Computed values

Task: estimate the r2SCAN result for an orthorhombic Hf₃GaN(001) slab in Cmcm.
Answer: specific surface energy 2.23 J m⁻²

Q: What does r2SCAN give for a FeSi-type ruthenium monosilicide(201) slab?
A: The specific surface energy is 2.45 J m⁻².

Q: What does r2SCAN give for the (010) surface of Cu2InAlSe2S2 in P1?
A: The specific surface energy is 0.46 J m⁻².

Q: What does r2SCAN+rVV10 give for an orthorhombic MgInPTe(120) slab in Pmn2₁?
A: The specific surface energy is 0.56 J m⁻².

Q: What does r2SCAN give for a cubic Sc₆Pd₁₆Ge₇(111) slab in Fm3̄m?
A: The specific surface energy is 1.42 J m⁻².

Q: What does r2SCAN+rVV10 give for a hexagonal B₃S₃Cl₃(101̄0) slab in P6₃/m?
A: The specific surface energy is 0.10 J m⁻².

Q: What does r2SCAN give for a trigonal Sc₃ZrNbSnB₈Bi(0001) slab in P3m1?
A: The specific surface energy is 0.18 J m⁻².

Q: What does r2SCAN give for a tetragonal ThPt₁₂(101) slab in I4/mmm?
A: The specific surface energy is 1.43 J m⁻².

Q: What does r2SCAN give for a tetragonal Co₂FeAl(110) slab in P4/mmm?
A: The specific surface energy is 2.43 J m⁻².

Task: estimate the r2SCAN+rVV10 result for a cubic Zn₁₅SnTe₁₆(100) slab in I4̄3m.
Answer: specific surface energy 0.73 J m⁻²

Q: What does r2SCAN give for the (105) surface of NdIr2Si2 in I4/mmm?
A: The specific surface energy is 1.78 J m⁻².

Q: What does r2SCAN give for the (201) surface of TlBiS2 in C2/m?
A: The specific surface energy is 0.17 J m⁻².